Calculated properties

HSE predicts that a neutral Sc$_\text{Ga}$ center (next to 8 Ga and 4 Hf) in ScHfGa$_{6}$ (P4/mmm) (pure-element reservoirs, 32-atom supercell) (remark: doubtful: it includes the strain energy of another functional's geometry) has a defect formation energy of -0.17 eV.
HSE gives the (10-10) surface of Co2AuCuSn4 (P-3m1) (7.0 Å film) (remark: doubtful) a workfunction of 4.45 eV.
LDA gives an Ir$_\text{Pt}$ center in Mg$_{2}$Sc$_{3}$Pt$_{3}$ (P6$_{3}$/mcm) (on 1 of 12 sublattice sites) (remark: doubtful: it includes the strain energy of another functional's geometry) a ΔE$_{sub}$ of 0.80 eV.
GGA-PBEsol gives a Sb$_\text{Bi}$ center in MnBiSe$_{2}$I (C2/m) (on 1 of 6 sublattice sites) (remark: not the ground state) a total spin moment per cell of 30 μ_B and a largest local magnetic moment (spin contribution) of 4.357 μ_B.
PET-OMat-S (machine-learned potential) gives PdNi$_{4}$S$_{8}$ (F$\bar{4}$3m) a v$_{L}$ (polycrystal) of 5.090 km s⁻¹, a transverse sound velocity v$_{t}$ of the polycrystalline aggregate of 2.475 km s⁻¹ and a Debye temperature from elastic constants of 321.9 K.
optB88-vdW gives the aluminum diboride(10$\bar{1}$1) surface (P6/mmm) (10.2 Å thick film) a density of electronic states g(E) within roughly 0.2 eV on either side of the Fermi level of 0.092 states/eV per atom.
optB88-vdW predicts that a Ga$_\text{Ge}$ center in BaAg$_{2}$Ge$_{2}$ (I4/mmm) (25% Ga substitution) has a density of electronic states g(E) within roughly 0.4 eV on either side of the Fermi level of 0.400 states/eV per atom.
GGA-PBEsol predicts that YSc$_{4}$AlN$_{6}$ (P3m1) has a bulk modulus B$_{0}$ of 208 GPa.
vdW-DF-cx gives a Si$_\text{Nb}$ center (next to 5 Au and 9 Nb) in Nb$_{3}$Au$_{2}$ (I4/mmm) (6.67% Si substitution) a density of electronic states g(E) within roughly 0.4 eV on either side of the Fermi level of 0.668 states/eV per atom.
r²SCAN predicts that Nb$_{6}$AlGa (Pm$\bar{3}$) has a lattice parameter a of 5.168 Å.
HLE17 predicts that a neutral v$_\text{Sb}$ center (site 1 of 2) in GaAlSb$_{2}$ (C222) (24 atoms/cell) has a total spin moment per cell of 0.922 μ_B and a largest local magnetic moment (spin contribution) of 0.116 μ_B.
HISS gives Pd$_{7}$Cu$_{3}$ (C2/m) a density of electronic states g(E) within roughly 0.4 eV on either side of the Fermi level of 0.539 states/eV per atom.
HISS gives a Sr$_\text{Ba}$ center (10-fold site) in Ba$_{2}$V$_{3}$O$_{9}$ (P2$_{1}$) (on 1 of 4 sublattice sites) a computed energy gap between occupied and unoccupied states of 4.135 eV, a total spin moment per cell of 2 μ_B and a largest local magnetic moment (spin contribution) of 0.799 μ_B.
r2SCAN+rVV10 predicts that a Co$_\text{Mg}$ center in anti-bixbyite magnesium nitride (on 1 of 24 sublattice sites) has a ΔE$_{sub}$ of 2.38 eV.
LDA predicts that a neutral P$_\text{i}$ center in In$_{2}$BPAs$_{2}$ (Imm2) (pure-element reservoirs, 30-atom supercell) (remark: doubtful: it includes the strain energy of another functional's geometry) has a defect formation energy of -1.43 eV.
GGA-PBEsol gives a (100)-oriented film of Rh$_{2}$InSn (slab thickness ca. 9 Å, Miller indices {110} in the underlying cubic lattice, Fe substitution at the outermost In positions) a density of electronic states g(E) within roughly 0.2 eV on either side of the Fermi level of 0.695 states/eV per atom, a spin polarization near the Fermi level of -37.82 % and a largest local magnetic moment (spin contribution) of 3.270 μ_B.